{"compound": "Al2GaZnCa", "space_group": "I4mm", "method": "r²SCAN", "number of electrons in occupied 3p states per Al atom": 2.5, "Al 3p-band center vs. E_F (occupied states) [eV]": -3.61}
{"compound": "ScCsTe3O8", "space_group": "P-1", "method": "r²SCAN", "formation energy [eV atom⁻¹]": -1.8}
{"compound": "silver lanthanum tungstate", "space_group": "C2/m", "method": "r²SCAN", "number of electrons in occupied 5d states per W atom": 3.1, "occupied W 5d band centre relative to the VBM [eV]": -4.47, "number of electrons in occupied 2p states per O atom": 4.8, "occupied O 2p band centre relative to the VBM [eV]": -2.78}
{"compound": "Ba4Ge2Te5Se3", "space_group": "P1", "method": "r²SCAN+rVV10", "energy separation between the two highest valence bands [eV]": 0.33}
{"compound": "BeLiCsI4", "space_group": "P2_1/m", "method": "r²SCAN+rVV10", "calculated minimum direct band gap with spin-orbit coupling [eV]": 4.15}
{"compound": "AlInPd3", "space_group": "P2_1/m", "method": "r²SCAN", "calculated band gap [eV]": 0.0}
{"compound": "Zn2Mg2Sr", "space_group": "C2/m", "method": "r²SCAN", "(ρλ)_max (worst transport axis) [×10⁻¹⁶ Ω m²]": 17.1}
{"compound": "vacancy-ordered double perovskite RuCs2Br6", "method": "r²SCAN+rVV10", "Ru–Br nearest-neighbor distance [Å]": 2.50, "Cs–Br nearest-neighbor distance [Å]": 3.74}